DFT results

PBEsol run on tetragonal Ag₅CuO₂Te (P4/mmm), in the Na₅CuO₂Te lattice finished: computed energy band gap = 0.00 eV
MACE-MPA-0 (machine-learned potential) run on orthorhombic AuCuSe (gold copper selenide) (Cmcm) (remark: without LO-TO splitting) finished: highest phonon wavenumber at q = 0 (without LO–TO splitting) = 219 cm⁻¹
TM run on AuVF6 (R-3) finished: computed direct gap E_g,dir = 0.722 eV
PBEsol run on tetragonal Co-Rh compound CoRh (P4/nmm) finished: volume = 12.0 A^3/atom
PET-OMAD-S (machine-learned potential) run on K4AuI2Cl (Imma) finished: polycrystalline shear wave velocity = 1.346 km/s, Θ_D (elastic) = 133.2 K
r2SCAN run on tetragonal Ta-Mn-Ni compound Ta₅Mn₄Ni (P4/mmm) finished: unit cell dimension a = 3.052 Å, cell parameter along the c axis = 15.24 Å, volumetric mass density = 13.84 g/cm³, nearest-neighbor distance averaged over all atoms = 2.635 Å, shortest Ta nearest-neighbour distance = 2.623 Å, maximum first-shell Ta–neighbour separation r_max = 2.657 Å
PBEsol run on tetragonal U-Ir-Tl-In compound U₄Ir₄TlIn (P4/m), (001) in-plane biaxial strain of +0.75% finished: N(E) within ~0.2 eV of E_F = 1.993 states/eV per atom, spin polarisation near the Fermi level = 42.17 %, largest atomic spin magnetic moment = 0.632 μB, strain energy per atom = 1.142 meV per atom, mean biaxial stress (tension positive) = 1.277 GPa
LC-ωPBE run on Nb2O5 (Pnma) finished: absorption edge at α = 10 μm⁻¹ = 10.47 eV, optical reflectance for 589 nm light = 7.802 %, real refractive index (589 nm) = 1.775, k at 589 nm = 0.000, real refractive index (193 nm) = 1.906, k at 193 nm = 0.000 [measured: Nb2O5 (B, C2/c): refractive index 2.64 (at 632.8 nm)]
r2SCAN run on orthorhombic BaCa₃S₄ (barium calcium sulfide) (Cmmm) finished: volumetric mass density = 3.116 g/cm³, nearest-neighbor distance averaged over all atoms = 2.897 Å, unit cell dimension a = 8.366 Å, lattice parameter b = 11.80 Å, cell parameter along the c axis = 4.164 Å, average Ca-site bond length (6 nearest neighbors) = 2.916 Å
optPBE-vdW run on tetragonal Cr-Ni-Sn compound CrNi₁₂Sn₃ (P4/mmm) (remark: doubtful: it includes the strain energy of another functional's geometry) finished: enthalpy of formation = -0.09 eV atom⁻¹
HSE06 run on orthorhombic BaSi2 (Pnma), at 8 GPa finished: computed energy band gap = 0.99 eV [measured: BaSi2 (orthorhombic, BaSi2 type, Pnma) at ambient pressure: band gap 1.3 eV (300 K, indirect; one of two listed values)]
r2SCAN run on monoclinic AlFe₂GaH₁₂K₂ (C2), (001) in-plane biaxial strain of -1.5% finished: strain energy per atom = 1.657 meV per atom, mean biaxial stress (tension positive) = -1.536 GPa
r2SCAN run on rhombohedral AgIn₅S₇Se (R3m) finished: volume = 23.5 A^3/atom
SevenNet-0 (machine-learned potential) run on tetragonal Y-Co-Zn compound Y₃CoZn₂ (P4/mmm), pressure: 3 GPa finished: volume = 20.6 A^3/atom
PBEsol run on LaTa2Ge2 (I4/mmm) finished: N(E) within ~0.2 eV of E_F = 0.334 states/eV per atom
DD-PBE0 run on monoclinic F₆NO₂P (C2/m), pressure: 0.5 GPa finished: computed energy band gap = 9.84 eV